CsRbCdGe (No. 38) was studied in r2SCAN, where its me* (DOS) equals 0.36 m_0, its effective density of states for electrons at T = 300 K equals 5.4e+18 cm^-3, its ΔE to next CB equals 0.44 eV, its mh equals 1.5 m_0, its effective hole mass for density of states calculations equals 1.7 m_0 and its 300 K effective density of valence-band states NV equals 5.5e+19 cm^-3.

Within r2SCAN, LaEuZr2O7 (No. 74) is found to have a me* (DOS) of 12 m_0, an effective density of states for electrons at T = 300 K of 1e+21 cm^-3, an energy of the next same-spin conduction band above the lowest conduction band of 0.00 eV, a ΔE from CBM to opposite-spin CBM of 3.32 eV, a mh of 4.9 m_0 and an effective hole mass for density of states calculations of 3.2 m_0.

Within r2SCAN, RbInH4 (I41/a) is found to have a me* (DOS) of 0.54 m_0, an effective density of states for electrons at T = 300 K of 9.9e+18 cm^-3, a ΔE to next CB of 0.01 eV, a mh of 1.3 m_0, an effective hole mass for density of states calculations of 3.2 m_0 and a 300 K effective density of valence-band states NV of 1.4e+20 cm^-3.

Within r2SCAN, Ra2Cu(OH)6 (P21/c) is found to have a me* (DOS) of 9.6 m_0, an effective density of states for electrons at T = 300 K of 7.5e+20 cm^-3, an energy of the next same-spin conduction band above the lowest conduction band of 0.00 eV, a ΔE from CBM to opposite-spin CBM of 1.53 eV, a mh of 9.0 m_0 and an effective hole mass for density of states calculations of 4.5 m_0.